DFT results

compound & system & theory & remark & log10 of the equilibrium site occupancy (fraction of sites) by the intact molecule at 250 °C, neglecting reactions \\
\hline
amorphous SiO2 with 4.1 OH per nm² & bis(1-dimethylamino-2-propoxo)nickel adsorbed on a full inhibitor layer of (dimethylamino)trimethylsilane (bound by SiMe3(NMe2) + H* → SiC3H9* + C2H7N; 2.8 per nm²), 1.45 nm² cell, gas at 10 Pa & transition-state theory on HSE06-D3(BJ)//r²SCAN+rVV10 & not checked against measurements; crowded by its periodic images; one patch of a glass that a learned potential made; the slab has a lower form; with estimated vibrations & -9.4 \\
clean Ru(0001) & bis(cyclopentadienyl)dimethylhafnium adsorbed on a full inhibitor layer of aniline (bound by aniline → C6H6N* + ½ H2; 1.9 per nm²), less one molecule per cell,, 1.57 nm² cell, gas at 10 Pa & transition-state theory on r²SCAN+rVV10 & not checked against measurements; with estimated vibrations & 0.0 \\
Si(100)-(2×1) surface with one NH$_{2}$ and one H per dimer and all NH$_{2}$ groups aligned on one side of the row & tetrakis(dimethylamido)hafnium adsorbed on a full inhibitor layer of butanethiol (bound by BuSH + NH2* → C4H9S* + NH3; 3.4 per nm²), 1.18 nm² cell, gas at 10 Pa & transition-state theory on HSE06-D3(BJ)//r²SCAN+rVV10 & not checked against measurements; with estimated vibrations & -9.5 \\
β-Si3N4(0001) with 6.0 OH and 6.0 NH per nm², carrying the product of O-H* + Ru(EtCp)(NC4H4) → O-Ru(EtCp)* + pyrrole & H2 adsorbed, 1.50 nm² cell, gas at 10 Pa & transition-state theory on optB88-vdW//r²SCAN+rVV10 & not checked against measurements; the slab has a lower form & -6.0 \\